## model SiOCH: methylated a-SiO₂, 2.8 Si-CH₃ nm⁻², 1.4 OH nm⁻², reaction O-H* + Cu(hfac)2 → O-Cu(hfac)* + Hhfac (Cu(hfac)2 = bis(hexafluoroacetylacetonato)copper) at a full inhibitor layer of (dimethylamino)trimethylsilane (bound by SiMe3(NMe2) + H* → SiC3H9* + C2H7N; 0.7 per nm²), supercell area of 1.45 nm²
r2SCAN+rVV10 results
remark: not checked against measurements; one patch of a glass that a learned potential made; the slab may have a lower form
energy of the separated products relative to the separated reactants: 1.11 eV

## HfO₂(-111) (monoclinic, hydroxylated, terminal OH 2.3/nm², bridging OH 2.3/nm²), reaction C4H9S* + H* → BuSH at a full inhibitor layer of butanethiol (bound by BuSH + OH* → C4H9S* + H2O; 3.8 per nm²), supercell area of 1.31 nm²
r2SCAN+rVV10 results
remark: this method missed its lab check on layers' densities and losses
ΔE_rxn to the adsorbed products: 0.66 eV
ΔE_rxn to the separated products: 1.94 eV
E_des of the gaseous product: 1.29 eV

## bare Ru(0001), reaction Ru(tmm)(CO)3 → Ru(tmm)(CO)2* + CO* (Ru(tmm)(CO)3 = tricarbonyl(trimethylenemethane)ruthenium) at a full inhibitor layer of CF3C2H4SH (bound by CF3C2H4SH → C3H4SF3* + ½ H2; 5.7 per nm²), less one molecule per cell,, 1.57 nm² cell
rev-vdW-DF2//r2SCAN+rVV10 results
remark: not checked against measurements; the inhibitors move aside, over an unknown barrier; the reference layer relaxed to a lower form
energy of the adsorbed products relative to the separated reactants: -0.43 eV

## clean Mo(110), reaction [O]* + MoF6 → F* + [O]MoF5* at a full inhibitor layer of acetic acid (bound by AcOH → C2H3O* + O* + ½ H2; 3.9 per nm²), supercell area of 1.54 nm²
r2SCAN+rVV10 results
remark: not checked against measurements; other bonds change too; what leaves is a radical
energy of the separated products relative to the separated reactants: 3.68 eV

## W(110), with half a layer of O in threefold hollows (2×1), reaction MoCl5 → MoCl4* + Cl* at a full inhibitor layer of butanethiol (bound by BuSH → C4H9S* + ½ H2; 5.3 per nm²), less one molecule per cell,, 1.70 nm² cell
rev-vdW-DF2//r2SCAN+rVV10 results
remark: not checked against measurements; a product has no bond to the surface, and might desorb; the reference layer relaxed to a lower form
energy of the adsorbed products relative to the separated reactants: -1.27 eV

## amorphous Si₃N₄ with 4.3 NH₂ and 4.3 NH per 100 Å² of surface, reaction N-H* + Mn(EtCp)2 → N-Mn(EtCp)* + EtCpH (Mn(EtCp)2 = bis(ethylcyclopentadienyl)manganese), supercell area of 1.16 nm²
HSE06-D3(BJ)//r2SCAN+rVV10 results
remark: not checked against measurements; its edge-sharing tetrahedra may be unusually reactive; one patch of a glass that a learned potential made; the gas's spin state is unsure; the slab has a lower form
energy of the adsorbed products relative to the separated reactants: -1.49 eV
energy of the separated products relative to the separated reactants: -0.59 eV

## model Ru native oxide: disordered RuO₂ overlayer on Ru(0001), 3.8 OH per nm², reaction Ru(tmm)(CO)3 → Ru(tmm)(CO)2* + CO (Ru(tmm)(CO)3 = tricarbonyl(trimethylenemethane)ruthenium) at a full inhibitor layer of pyridine (bound by pyridine → pyridine*; 1.9 per nm²), less one molecule per cell,, supercell area of 1.57 nm²
r2SCAN+rVV10 results
remark: not checked against measurements; one patch of a glass that a learned potential made
energy of the separated products relative to the separated reactants: 0.28 eV

## (0001) face of 4H-SiC with a single hydrogen atom on every outermost silicon, reaction Ru(tmm)(CO)3 → Ru(tmm)(CO)2* + CO (Ru(tmm)(CO)3 = tricarbonyl(trimethylenemethane)ruthenium), supercell area of 0.98 nm²
HSE06-D3(BJ)//r2SCAN+rVV10 results
remark: not checked against measurements; on the hexagonally stacked one of this polytype's two terraces
energy of the adsorbed products relative to the separated reactants: 0.75 eV
energy of the separated products relative to the separated reactants: 0.92 eV
E_des of the gaseous product: 0.17 eV

## model native oxide of Mo: a-MoO₃, 4.1 OH nm⁻², reaction O-H* + MoO2Cl2 → O-MoO2Cl* + HCl at a full inhibitor layer of ethanol (bound by EtOH + OH* → C2H5O* + H2O; 3.4 per nm²), less one molecule per cell,, supercell area of 1.46 nm²
rev-vdW-DF2//r2SCAN+rVV10 results
remark: not checked against measurements; one patch of a glass that a learned potential made
energy of the adsorbed products relative to the separated reactants: -0.23 eV

## Si(100)-(2×1) surface with one NH₂ and one H per dimer and all NH₂ groups aligned on one side of the row, reaction N-H* + MoOCl4 → N-MoOCl3* + HCl, supercell area of 1.18 nm²
r2SCAN+rVV10 results
remark: not checked against measurements
energy of the separated products relative to the separated reactants: -0.36 eV

## TiN(100) (clean surface), reaction C5H9O2* → C4H9* + CO2 at a full inhibitor layer of pivalic acid (bound by tBuCOOH → C5H9O2* + ½ H2; 3.9 per nm²), supercell area of 1.78 nm²
optB88-vdW//r2SCAN+rVV10 results
remark: r2SCAN+rVV10 missed its lab check on layers' densities and losses; the path was followed in a higher electronic state
ΔE_rxn to the adsorbed products: 2.43 eV
E_des of the gaseous product: 0.24 eV

## clean Cu(111), reaction Hf(MeCp)2Me2 → Hf(MeCp)2Me* + Me* (Hf(MeCp)2Me2 = dimethylbis(methylcyclopentadienyl)hafnium) at a full inhibitor layer of aniline (bound by aniline → C6H6N* + ½ H2; 5.4 per nm²), supercell area of 1.48 nm²
optB88-vdW//r2SCAN+rVV10 results
remark: not checked against measurements; a surface atom is drawn up, over an unknown barrier
energy of the adsorbed products relative to the separated reactants: 1.49 eV

## wurtzite CoO(0001) with 5.7 bridging OH per nm² (a model of cobalt's native oxide), reaction O-H* + HfCl4 → O-HfCl3* + HCl at a full inhibitor layer of (dimethylamino)trimethylsilane (bound by SiMe3(NMe2) + H* → SiC3H9* + C2H7N; 2.8 per nm²), 1.40 nm² cell
r2SCAN+rVV10 results
remark: not checked against measurements; other bonds change too; the inhibitors move aside, over an unknown barrier
energy of the separated products relative to the separated reactants: -0.06 eV

## hydroxylated monoclinic ZrO2(-111), with 4.5 bridging OH per nm², reaction O-H* + Ru(C6H6)(chd) → O-Ru(chd)(C6H6·H)* (Ru(C6H6)(chd) = (benzene)(1,3-cyclohexadiene)ruthenium), 1.33 nm² cell
optB88-vdW//r2SCAN+rVV10 results
remark: not checked against measurements
adsorbed-product state energy with respect to the isolated reactants (with annealing of the surface): -0.03 eV

## amorphous InGaZnO₄ surface with an OH density of 6.9 nm⁻², reaction MoOCl4 → MoOCl3* + Cl*, supercell area of 1.16 nm²
ωB97M-V//r2SCAN+rVV10 results
remark: not checked against measurements; one patch of a glass that a learned potential made; other bonds change too; the slab has a lower form
energy of the adsorbed products relative to the separated reactants: -2.35 eV

## bare cubic TaN(100), distorted, reaction C4H12NSi* + NH3 → C4H14N2Si + H* at a full inhibitor layer of bis(dimethylamino)dimethylsilane (bound by SiMe2(NMe2)2 → SiC4H12N* + C2H6N*; 1.3 per nm²), supercell area of 1.54 nm²
RPBE//r2SCAN+rVV10 results
remark: r2SCAN+rVV10 missed its lab check on layers' densities and losses; a structure isn't fully relaxed; its electronic state is in doubt; the ideal slab's distortion is peculiar to this cell
energy of the separated products relative to the separated reactants: -0.63 eV

## clean Co(0001), reaction C5H14NSi* → CH3* + C4H11NSi* at a full inhibitor layer of (dimethylamino)trimethylsilane (bound by SiMe3(NMe2) → SiC5H14N* + ½ H2; 2.0 per nm²), supercell area of 1.47 nm²
RPBE//r2SCAN+rVV10 results
remark: r2SCAN+rVV10 missed its lab check on layers' densities and losses; the products may lie far above their lowest places
ΔE_rxn to the adsorbed products: 0.72 eV